Within PET-OMat-S (machine-learned potential), Al4PAs3 (space group I-42m) is found to have a Voigt–Reuss–Hill shear modulus of 41.11 GPa, an aggregate Young's modulus Y (VRH) of 103.3 GPa, an elastic stiffness constant C11 of 108.6 GPa, an elastic stiffness constant C12 of 51.96 GPa, an elastic stiffness constant C13 of 51.98 GPa and an elastic stiffness constant C33 of 108.2 GPa. Fe5Ni3 (space group C222, orthorhombic) was studied in SevenNet-0 (machine-learned potential), where its Voigt–Reuss–Hill shear modulus equals 41.04 GPa, its aggregate Young's modulus Y (VRH) equals 111.1 GPa, its isotropic Poisson ratio (VRH) equals 0.354, its longitudinal wave velocity of the polycrystalline aggregate equals 4.670 km s⁻¹, its transverse elastic wave velocity in the polycrystal equals 2.222 km s⁻¹ and its elastic Debye temperature θ_D equals 330.9 K.